Computed values

MgTe2O5 (Pbcn), O self-interstitial | HSE06 (remark: further charges may be stable) | charge-state transition level (0/-) referenced to the VBM: 1.28 eV | charge-state transition level (0/-) under the CBM: 2.09 eV | charge-state transition level (-/2-) referenced to the VBM: 1.36 eV | charge-state transition level (-/2-) under the CBM: 2.01 eV
Zn2Si2SbAs3 (C2), Li atom occupying a Zn lattice site | HSE06 | charge-state transition level (0/-) referenced to the VBM: 0.02 eV | charge-state transition level (0/-) under the CBM: 1.36 eV
Sc4In2O9 (P-3c1), In self-interstitial | HSE06 | charge-state transition level (3+/+) referenced to the VBM: 3.86 eV | charge-state transition level (3+/+) under the CBM: 1.57 eV
Sr6CaZr(BO3)6 (R-3), Li atom occupying a Ca lattice site | r²SCAN with HSE06 band edges (remark: further charges may be stable) | charge-state transition level (+/-) referenced to the VBM: 0.90 eV | charge-state transition level (+/-) under the CBM: 5.18 eV